DFT results

At the r²SCAN-L level, the (110) surface of Na3BrI2 (I4/mmm) (9.4 Å film) (remark: doubtful: it includes the strain energy of another functional's geometry) shows a surface energy of 0.12 J/m2.
According to LDA, the (11-20) surface of NiCuSb2 (P-3m1) (14.2 Å film) has a surface energy of 1.05 J/m2.
According to HSE06, the (010) surface of PtNiCu6 (C2/m) (5.5 Å film) (remark: doubtful: it includes the strain energy of another functional's geometry) has a surface energy of 1.59 J/m2.
According to r²SCAN, the (11-20) surface of RbLiSnF6 (P312) (10.8 Å film) has a surface energy of 0.76 J/m2.